crystal	space group	system	method	quadrupole coupling eQVzz/h of ⁶⁹Ga [MHz]	net spin on the atom (in its Voronoi cell) [electrons]
monoclinic Ga₂O₃	-	Hᵢ–Ca_Ga center, charge +1, spin 1/2, on the Ga site with 6 O at a mean 2.00 Å, about C1 symmetry, nucleus: Ga with 6 O at 1.94 to 2.07 Å, 4.39 Å from the atom with the most spin	DD-PBE0 on HSE06 geometries	12.9	0.000
wurtzite GaN	P63mc	interstitial Au, charge 0, spin 1/2, about C1 symmetry, nucleus: Ga with 2 N at 1.90 to 1.91 Å, 1 Au at 2.29 Å and 3 Ga at 2.50 to 2.72 Å, part of the defect and with the most spin	r2SCAN on HSE06 geometries	-39.3	0.375